rMS-RPBEl gives rhombohedral Sc$_{2}$S$_{2}$Se (space group R-3m, No. 166) an electron effective mass of 0.78 electron masses.